Simulation summary

Formula & Case & Functional & Remark & Result \\
\hline
amorphous oxide of In and Zn in the atomic ratio 1:1 & O vacancy (charge +1; the missing O was bonded to 1 In and 3 Zn; nearest metals In at 1.8 Å, Zn at 1.9 Å, Zn at 2.2 Å, Zn at 2.6 Å and Zn at 3.3 Å) & HSE06 on r2SCAN geometries & not checked against measurements; a learned potential made the glass; it may ionize in a larger cell; this form is never the stable one in HSE06 & root-mean-square width of the entire electron spin resonance spectrum arising from indium, gallium and hydrogen hyperfine interactions 405.9 mT; standard deviation of the complete electron paramagnetic resonance line shape from hyperfine coupling to all indium, gallium and hydrogen nuclei but the single largest contributor 16.3 mT; spin delocalization (participation ratio, fraction of the ~160-atom cell) 0.043 \\
amorphous mixed oxide of indium, gallium and zinc in the atomic proportions 1:1:2 & O vacancy (charge +1; the missing O was bonded to 2 In, 1 Ga and 1 Zn; nearest metals Ga at 1.9 Å, In at 2.1 Å, Zn at 2.5 Å, In at 2.7 Å and Ga at 3.0 Å) & HSE06 on r2SCAN geometries & not checked against measurements; a learned potential made the glass; this form is never the stable one in HSE06 & root-mean-square width of the entire electron spin resonance spectrum arising from indium, gallium and hydrogen hyperfine interactions 98.8 mT; standard deviation of the complete electron paramagnetic resonance line shape from hyperfine coupling to all indium, gallium and hydrogen nuclei but the single largest contributor 44.9 mT; spin delocalization (participation ratio, fraction of the ~160-atom cell) 0.065 \\
amorphous oxide of Ga and Zn in the atomic ratio 1:5 & interstitial H (charge 0; as H on metal; nearest metals Zn at 1.7 Å, Zn at 1.8 Å, Zn at 2.4 Å, Zn at 2.7 Å and Zn at 3.4 Å) & HSE06 on r2SCAN geometries & not checked against measurements; a learned potential made the glass; the structure isn't a minimum in HSE06; this form is never the stable one in HSE06 & root-mean-square width of the entire electron spin resonance spectrum arising from indium, gallium and hydrogen hyperfine interactions 13.3 mT; standard deviation of the complete electron paramagnetic resonance line shape from hyperfine coupling to all indium, gallium and hydrogen nuclei but the single largest contributor 0.1 mT; spin delocalization (participation ratio, fraction of the ~150-atom cell) 0.047 \\
amorphous mixed oxide of indium, gallium and zinc in the atomic proportions 1:2:1 & O vacancy (charge +1; the missing O was bonded to 2 In and 1 Ga; nearest metals Ga at 1.9 Å, In at 2.2 Å, In at 2.3 Å, Zn at 2.9 Å and In at 3.7 Å) & HSE06 on r2SCAN geometries & not checked against measurements; a learned potential made the glass; this form is never the stable one in HSE06 & root-mean-square width of the entire electron spin resonance spectrum arising from indium, gallium and hydrogen hyperfine interactions 86.0 mT; standard deviation of the complete electron paramagnetic resonance line shape from hyperfine coupling to all indium, gallium and hydrogen nuclei but the single largest contributor 56.5 mT; spin delocalization (participation ratio, fraction of the ~170-atom cell) 0.044 \\
amorphous In-Ga-Zn oxide (In:Ga:Zn = 1:3:2) & O vacancy (charge +1; the missing O was bonded to 2 In and 1 Ga; nearest metals In at 1.6 Å, In at 2.3 Å, Ga at 2.8 Å, Zn at 3.3 Å and Ga at 3.4 Å) & r2SCAN & not checked against measurements; a learned potential made the glass; this form is never the stable one in HSE06 & root-mean-square width of the entire electron spin resonance spectrum arising from indium, gallium and hydrogen hyperfine interactions 448.1 mT; standard deviation of the complete electron paramagnetic resonance line shape from hyperfine coupling to all indium, gallium and hydrogen nuclei but the single largest contributor 43.9 mT; spin delocalization (participation ratio, fraction of the ~170-atom cell) 0.035 \\
amorphous mixed oxide of indium, gallium and zinc in the atomic proportions 2:1:1 & O vacancy (charge +1; the missing O was bonded to 3 In and 1 Zn; nearest metals In at 1.4 Å, In at 2.5 Å, In at 2.6 Å, Zn at 2.6 Å and Zn at 3.6 Å) & LAK on r2SCAN geometries & not checked against measurements; a learned potential made the glass; it may ionize in a larger cell; this form is never the stable one in HSE06 & root-mean-square width of the entire electron spin resonance spectrum arising from indium, gallium and hydrogen hyperfine interactions 419.1 mT; standard deviation of the complete electron paramagnetic resonance line shape from hyperfine coupling to all indium, gallium and hydrogen nuclei but the single largest contributor 55.0 mT; spin delocalization (participation ratio, fraction of the ~170-atom cell) 0.063 \\
amorphous mixed oxide of indium, gallium and zinc in the atomic proportions 1:4:1 & O vacancy (charge +1; the missing O was bonded to 1 In and 2 Ga; nearest metals Ga at 1.8 Å, Ga at 1.9 Å, In at 2.2 Å, Ga at 3.0 Å and Ga at 3.2 Å) & LAK on r2SCAN geometries & not checked against measurements; a learned potential made the glass; this form is never the stable one in HSE06 & root-mean-square width of the entire electron spin resonance spectrum arising from indium, gallium and hydrogen hyperfine interactions 48.4 mT; standard deviation of the complete electron paramagnetic resonance line shape from hyperfine coupling to all indium, gallium and hydrogen nuclei but the single largest contributor 16.4 mT; spin delocalization (participation ratio, fraction of the ~170-atom cell) 0.045 \\
amorphous oxide of Ga and Zn in the atomic ratio 1:1 & O vacancy holding one H (charge 0; as H on metal; the missing O was bonded to 2 Ga and 1 Zn; nearest metals Ga at 1.6 Å, Ga at 1.9 Å, Zn at 2.5 Å, Zn at 3.0 Å and Zn at 3.3 Å) & r2SCAN & not checked against measurements; a learned potential made the glass; this form is never the stable one in HSE06 & root-mean-square width of the entire electron spin resonance spectrum arising from indium, gallium and hydrogen hyperfine interactions 79.9 mT; standard deviation of the complete electron paramagnetic resonance line shape from hyperfine coupling to all indium, gallium and hydrogen nuclei but the single largest contributor 8.7 mT; spin delocalization (participation ratio, fraction of the ~160-atom cell) 0.043 \\